DFT results

At the r²SCAN level, Ag3Au8In [P2/m] shows an Ag-4d N(EF) per eV per Ag atom of 0.044, an Au-5d N(EF) per eV per Au atom of 0.082, an In-5s N(EF) per eV per In atom of 0.13 and an In-5p N(EF) per eV per In atom of 0.45.

According to r²SCAN, Ti4AlBi2 [I4/mcm] has a Ti-3d N(EF) per eV per Ti atom of 0.74, an Al-3p N(EF) per eV per Al atom of 0.071, a Bi-6s N(EF) per eV per Bi atom of 0.011 and a Bi-6p N(EF) per eV per Bi atom of 0.15.